Calculated properties

An ordered alloy with Si on 1 of 8 P sites in InP (space group F-43m) (neutral In8P7Si cell of symmetry F-43m, in tension along [111], other stresses relaxed) was studied in RPBE, where its true stress σ at a tensile strain of 15% equals 8.98 GPa, its true stress σ at a tensile strain of 16.2% equals 8.95 GPa and its true stress σ at a tensile strain of 17.5% equals 8.67 GPa. The complex formed by titanium incorporated on the hafnium sublattice and calcium incorporated on the hafnium sublattice (Ti(Hf)–Ca(Hf)) in m-HfO2 (charge -1, spin 1/2, about C1 symmetry, nucleus: Ti with 6 O at 1.84 to 2.16 Å, part of the defect, 2.78 Å from the atom with the most spin) was studied in DD-PBE0 on HSE06 geometries (remark: not checked against measurements; this charge is never the stable one), where its ⁴⁷Ti quadrupolar coupling constant equals -20.0 MHz. the gas-phase oxidative addition of H2O to RuCl4 to form RuH(OH)Cl4 was studied in transition-state theory with Eckart tunneling on PW6B95-D3(BJ)//ωB97X-D3(BJ) (remark: the same calculation in ωB97M-V missed its lab check on rates; a ground state's spin is unsure; spin-contaminated; needs a change of spin, so may be far slower; may be far slower at low pressure; a path in another spin may be far faster), where its log₁₀ k∞ at 100 °C (triplet PES, k∞ in cm³ molec⁻¹ s⁻¹) equals -48.8, its log₁₀ k∞ at 200 °C (triplet PES, k∞ in cm³ molec⁻¹ s⁻¹) equals -40.9, its log₁₀ k∞ at 300 °C (triplet PES, k∞ in cm³ molec⁻¹ s⁻¹) equals -35.7 and its log₁₀ k∞ at 400 °C (triplet PES, k∞ in cm³ molec⁻¹ s⁻¹) equals -32.0. the surface reaction cyclo[CH(SiH2)CHCHCHCH](ads) → Cp(ads) + SiH2(ads) on Si-terminated HfSi(210) (b < c < a setting) was studied in rev-vdW-DF2 (remark: this method missed its lab check), where its intrinsic activation energy of the surface step, from the adsorbed reactant equals 0.37 eV. Within RPBE, Ag substitutional for Cu at the θ-CuAl2 (211) twin boundary (one impurity atom per 0.74 nm²) (remark: not checked against measurements) is found to have a segregation energy at the most stable site, relative to a substitutional site in bulk CuAl2 (negative = favorable segregation) of -0.14 eV. OH/Ir(100) (lateral cell area: 1.19 nm²) was studied in r²SCAN+rVV10//rev-vdW-DF2 (remark: lies above a mixture of thinner and denser layers in rev-vdW-DF2), where its mean formation energy per adsorbate at 3.4 per nm², against H2O(g) and H2(g) equals -0.64 eV, its mean formation energy per adsorbate at 8.4 per nm², against H2O(g) and H2(g) equals -0.53 eV and its mean formation energy per adsorbate at 10.1 per nm², against H2O(g) and H2(g) equals -0.45 eV. Within HSE06, the complex formed by hafnium incorporated on the silicon sublattice and fluorine incorporated on the oxygen sublattice (Hf(Si)–F(O)) in quartz (SiO2) (space group P3_221, #154) (ground-state configuration in each charge state) (remark: not checked against measurements) is found to have a transition level ε(+1/-1) measured from the VBM of 5.12 eV, a shift per unit pressure of the (+1/-1) defect level measured from the valence band edge, ET − EV of 76 meV/GPa and a shift per unit pressure of the (+1/-1) trap depth measured from the conduction band edge, EC − ET of 29 meV/GPa. RuCl2(CO)3 adsorbed on Ru(0001) with a precoverage of 7.9 CO nm⁻² (lateral cell area: 1.02 nm²) was studied in rev-vdW-DF2 (remark: this method missed its lab check on clean surfaces; an adsorbed state may be short-lived; it may split as it lands), where its change in adsorption energy relative to the clean surface (positive = weaker binding) equals 2.16 eV. One impact of a neutral 50 eV Ar atom on Si(100)-(2×1), with one F on each dimer atom (incident at 75° from the normal, on a line that passes 0.63 Å from F 1.5 Å above the top and 1.83 Å from F 1.5 Å above the top, slab at 0 K, at the moment of the greatest force on the projectile) was studied in RPBE on r²SCAN geometries (remark: not checked against measurements; one trajectory, not a mean), where its potential energy with respect to the substrate at rest and the projectile at infinite separation equals 13.84 eV. A Ga atom (neighbours O at 1.93, 1.97, 1.98 and 2.00 Å; H at 1.62 Å; nearest metal Ga at 2.99 Å; 1.62 Å from the defect) at an O vacancy with one H 3.2 Å away (charge -1; as H on metal; the missing O was bonded to 3 Ga; the metals nearest to the vacant site are Ga at 1.6 Å, In at 1.8 Å, Ga at 2.1 Å, Ga at 3.1 Å and Ga at 3.4 Å) in indium gallium oxide (amorphous, 1 In per 5 Ga) was studied in HSE06 on r²SCAN geometries (remark: such values missed their lab check; a learned potential made the glass; metals trap two of the electrons, and in HSE06 such forms are almost never as stable as charge +1), where its ⁷¹Ga quadrupole coupling C_Q (eQV_zz/h) equals -9.0 MHz and its asymmetry parameter η of the electric field gradient tensor equals 0.42. The complex formed by a beryllium interstitial defect and boron incorporated on the gallium sublattice (Be(i)–B(Ga)) in GaN (charge +2, Cs symmetry, local vibrational mode: the 2nd highest of 13, mainly a stretch of N-Be) was studied in PBEsol at r²SCAN's lattice, where its harmonic vibrational frequency equals 830 cm-1. Within HSE06 on r²SCAN geometries, an O atom (bonded to 2 In and 1 Ga; 2.63 Å from the defect) at an O vacancy (charge +2; the missing O was bonded to 4 In; nearest metals In at 2.3 Å, In at 2.4 Å, In at 2.6 Å, In at 2.7 Å and Ga at 3.3 Å) in amorphous In-Ga-Zn oxide (In:Ga:Zn = 3:2:1) (remark: such values missed their lab check; a learned potential made the glass; the structure isn't a minimum in HSE06) is found to have a nuclear quadrupole coupling constant C_Q of ¹⁷O of 5.65 MHz. the reaction of SiH2IOH with H2O to form SiH2(OH)2 and HI in the gas phase was studied in PBE0-D3(BJ)//ωB97X-D3(BJ), where its enthalpy of reaction at 298 K equals -16.0 kJ/mol. gaseous ZrOCl2 (name: dichlorooxozirconium) was studied in binary-encounter-Bethe (BEB) theory on G0W0 levels//ωB97X-D3(BJ) (remark: not checked against measurements), where its peak electron-impact total ionization cross section (TICS) equals 12.6 Å² and its electron kinetic energy at the ionisation cross-section peak (E_peak) equals 74 eV. An O atom (bonded to 1 Ga and 3 Zn; 2.96 Å from the defect) at interstitial H (charge -1; as H on metal; nearest metals Zn at 1.6 Å, In at 2.2 Å, Zn at 2.6 Å, Ga at 2.7 Å and Ga at 3.1 Å) in amorphous oxide with a metal composition of In:Ga:Zn = 1:3:6 was studied in r²SCAN (remark: such values missed their lab check; a learned potential made the glass; usually not the lowest form at this charge; includes a lasting rearrangement of the glass), where its nuclear quadrupole coupling constant C_Q of ¹⁷O equals 3.04 MHz and its asymmetry parameter η of the electric field gradient tensor equals 0.78. an O vacancy with added H and F near the interface of orthorhombic Hf0.5Zr0.5O2(100) on amorphous SiO2 (d = 0.7 Å from interface 1, in the o-Hf0.5Zr0.5O2 region) was studied in r²SCAN (remark: one site in one model; its depth differs with its charge; the same calculation in HSE06 missed its lab check), where its ε(+2/0) − E_VBM (orthorhombic Hf0.5Zr0.5O2) equals 3.43 eV and its ε(0/-2) − E_VBM (orthorhombic Hf0.5Zr0.5O2) equals 4.38 eV. Within r²SCAN, a Zn atom (bonded to 4 O; 3.88 Å from the defect) at interstitial H (charge -1; as H on metal; nearest metals Zn at 1.7 Å, In at 2.0 Å, Zn at 2.8 Å, In at 3.3 Å and Zn at 3.4 Å) in amorphous oxide with a metal composition of In:Ga:Zn = 1:1:4 (remark: not checked against measurements; a learned potential made the glass; usually not the lowest form at this charge; without the cell's charged background, about 0.2 eV higher per unit of positive charge; with the core hole its sign may differ) is found to have a Zn 1s XPS binding energy shift (initial-state approximation) referenced to the mean of all Zn sites in the defect-free film of 0.10 eV and a Zn 1s binding energy shift without final-state effects, relative to the same atom in the absence of the defect of -0.24 eV. the hydrogen interstitial (H_i) in the vicinity of the monolayer WSe2/a-HfO2 interface (0.3 Å inside 1L WSe2 from interface #2, 1 O neighbours at charge +1, 1 Se neighbours at charge -1) was studied in r²SCAN+rVV10 (remark: one site in one model; shallow levels aren't counted; includes a wider rearrangement of the stack; the defect moves or rebonds away from this site; its depth differs with its charge), where its stable charge state q for all Fermi levels in the gap of the WSe2 monolayer equals 1 e. Within HSE06//r²SCAN+rVV10, m-ZrO2(001) with 7.5 bridging OH nm⁻², after Br substitution of 5.6 OH nm⁻² (A = 1.07 nm² per surface cell) is found to have a surface-modification-induced change in vacuum level relative to the electrostatic potential at the slab center of 1.52 eV. Within r²SCAN + one-dimensional multiphonon theory with HSE06 coupling, tin incorporated on the zinc sublattice (Sn(Zn)) in ZnSe (net spin moment: 0 μB for charge +2, 1 μB for charge +1) (remark: from an extrapolated curve; other routes probably dominate; such values missed their lab check badly, and real capture can be far faster) is found to have an electron capture cross section by direct multiphonon emission at 300 K for the defect in charge state +2 of 3.8e-15 cm². Ta(CH3O)5(NH3)* → Ta(CH3O)5* + NH3* on the N-terminated ε-TaN(10-11) surface was studied in optB88-vdW//rev-vdW-DF2 (remark: the same calculation in rev-vdW-DF2 missed its lab check), where its intrinsic activation energy of the surface step, from the adsorbed reactant equals 0.19 eV. Within DD-RSH-CAM, iron incorporated on the lanthanum sublattice (Fe(La)) in hexagonal La2O3 (remark: this method missed its lab check on levels) is found to have an E_ZPL (hole capture, initial charge -1) of 4.16 eV, a lattice relaxation energy for hole capture by the -1 charge state of 2.01 eV, a ⟨ħω⟩ (h⁺ capture, initial q = -1) of 45 meV, a lower bound on the electron–phonon coupling strength (Huang–Rhys S) for hole capture at defect charge -1 of 44.3, a classical hole capture barrier from the configuration coordinate diagram (initial charge -1) of 0.57 eV and an emission maximum assuming radiative hole capture by a center of charge -1 of 2.15 eV. Si-site Ge at an a-type TED in SiC (space group P6_3mc, #186) (4H polytype, b = 1/3⟨11-20⟩, line direction [0001], slip plane (1-100), lowest-energy core found, defect spacing 10.1 Å along the line) was studied in r²SCAN (remark: not checked against measurements), where its +1/0 charge-state transition energy at the dislocation core, referenced to the bulk valence band edge equals 0.76 eV and its 0/-1 charge-state transition energy at the dislocation core, referenced to the bulk valence band edge equals 1.12 eV. V_Si near the interface of coherently strained Si on Si0.75Ge0.25(001) (2.1 Å into the Si0.75Ge0.25 from interface 1, at a site bonded to 4 Si, Fermi level at the VBM of Si0.75Ge0.25, against Si) was studied in HISS (remark: one site in one model; a nearby site is lower; a lower state of another sort isn't counted; not checked against measurements), where its formation energy of the defect with charge q = +2 equals 4.62 eV, its formation energy of the defect with charge q = +1 equals 4.59 eV, its formation energy of the defect with charge q = 0 equals 4.92 eV and its formation energy of the defect with charge q = -1 equals 5.53 eV.